DFT results

compound	space group	case	functional	remark	result
LiCrSe2	P-3m1	(11-20) surface plane, d_slab = 10.9 Å	LDA+U	doubtful: the gap is so narrow that the bands may be crossed or inverted	calculated VBM–CBM gap 0.12 eV
HfZrS2Se2	P21/m	freestanding sheet, 1-layer-thick film	r2SCAN+D3(BJ)-ATM	-	calculated Eg^dir 1.163 eV
AgC4N3	Ima2	Hf incorporated on the Ag sublattice, on 1 of 4 sublattice sites	rVV10	-	total spin moment ms of the cell 1 Bohr magnetons; largest local spin magnetic moment μ_spin 0.172 Bohr magnetons
Y2Pt4Ga3Si	P-4m2	In substituting for Si, 1 in 4	HSE06	-	density of electronic states g(E) within roughly 0.4 eV on either side of the Fermi level 0.340 states/eV per atom
CeAgCd2	Fm-3m	(110) surface, 5.0 Å film	PBEsol	-	calculated VBM–CBM gap 0.00 eV
MgBePb2P4	I-4	-	PET-OMat-S (machine-learned potential)	-	incompressibility 56 GPa
Hf4Ti2CN5	P3m1	neutral vacant N site (site 1 of 5), 48-atom simulation cell	r2SCAN+SOC	-	density of electronic states g(E) within roughly 0.4 eV on either side of the Fermi level 0.318 states/eV per atom
Ti4As3	I-43d	Sc substituting for Ti, 1 in 16	PBEsol	-	density of electronic states g(E) within roughly 0.4 eV on either side of the Fermi level 0.752 states/eV per atom
Sn3GeSi10	Cm	neutral Ge antisite on the Si site (site 2 of 10), 42-atom simulation cell	HISS	doubtful: the average over energy may be far from the value at the Fermi level itself, and can even change the other way	density of electronic states g(E) within roughly 0.4 eV on either side of the Fermi level 0.033 states/eV per atom
TiRu3Al2	P-3m1	(11-20) surface plane, d_slab = 8.5 Å	MS0	-	E_vac − EF 4.71 eV
hexagonal perovskite NaBa3Ru2O9	-	-	PBEsol	not the ground state	calculated electronic gap between occupied and empty levels 0.000 eV
Ga3BNP3	Amm2	neutral vacant P site (next to 2 B), 32-atom host supercell, chemical potentials taken from the elemental phases	HSE06	doubtful: it includes the strain energy of another functional's geometry	defect formation energy 4.16 eV
YAl3O6	-	film with its surfaces parallel to the (100) planes, ~10 Å thick, indexed on the ordered crystal's axes	HISS	-	calculated Eg^dir 4.965 eV
TaNbW2	P4/mmm	(110) surface plane, d_slab = 4.5 Å	vdW-DF3-opt1	-	E_vac − EF 4.74 eV
ZnPSeS2	C2/m	sheet, 2 layers	HISS+SOC	-	calculated VBM–CBM gap 3.46 eV
Ti3Fe	Pm-3n	-	HSE06	doubtful: the cell's symmetry or starting geometry may have kept it from a lower structure	heat of formation 0.44 eV per atom
CsRb4Br5	I4/mmm	(110) surface, 13.9 Å film	SCAN+rVV10	-	E_vac − E_CBM 1.31 eV
RbCrSe2	R3m	(11-20) surface plane, d_slab = 7.6 Å	SCAN+rVV10	-	net magnetization 0.75 μB/atom
Ti3Ir2Pd	P4/mmm	-	PBEsol	-	density of electronic states g(E) within roughly 0.4 eV on either side of the Fermi level 1.051 states/eV per atom
CaFAt	P4/nmm	freestanding sheet, 3-layer-thick film	r2SCAN+D3(BJ)	-	E_vac − E_CBM 2.20 eV
Mo3Al8	C2/m	(100) surface plane, d_slab = 9.0 Å	r²SCAN	-	average nearest-neighbor distance ⟨dNN⟩ 2.617 Å; separation of the film's two opposite outermost atomic planes 8.462 Å; smallest interatomic separation 2.556 Å
Hf4V4SiGe3	Amm2	-	r²SCAN	-	heat of formation -0.71 eV per atom
YPtAg2	I4/mmm	(100) surface plane, d_slab = 4.0 Å	HSE06	doubtful: it includes the strain energy of another functional's geometry	surface energy γ 1.25 J/m2
CsNa5Bi2	P3m1	neutral Na antisite on the Bi site (11-fold site), 32-atom host supercell, chemical potentials taken from the elemental phases	PBEsol+D3	doubtful: it includes the strain energy of another functional's geometry	defect formation energy 2.08 eV
Ba2ThAg2Se5	C2/m	-	HSE06	-	a 14.47 Å; b-axis length 4.392 Å; c lattice constant 10.44 Å; mass density 6.334 g/cc; average nearest-neighbor distance ⟨dNN⟩ 2.810 Å; β angle of the conventional unit cell 117.9 deg
NaBi2	Fd-3m	Ge incorporated on the Bi sublattice, on 1 of 16 sublattice sites	LDA	doubtful	density of electronic states g(E) within roughly 0.4 eV on either side of the Fermi level 0.271 states/eV per atom
Hf5S5Se3Te2	Cm	-	r²SCAN	-	calculated Eg^dir 0.371 eV
Pd7B3	P63mc	-	r²SCAN	-	a 7.639 Å; c lattice constant 4.875 Å
CaPb2O2Cl2	C2/m	freestanding sheet, 2-layer-thick film	vdW-DF2	-	cleavage energy Ecl 0.38 J/m2
CaAuZn3	Cmcm	(110) surface, 10.2 Å film	PBEsol	-	E_vac − EF 3.78 eV
Eu2CN2Cl2	C2/m	(100) surface plane, d_slab = 9.4 Å	PBEsol+SOC	-	largest local spin magnetic moment μ_spin 6.620 Bohr magnetons; magnitude of the largest atomic orbital magnetic moment 0.094 Bohr magnetons
PbSnTe2	R3m	(11-20) surface, 6.6 Å film	PET-OMat-S (machine-learned potential)	-	surface energy γ 0.24 J/m2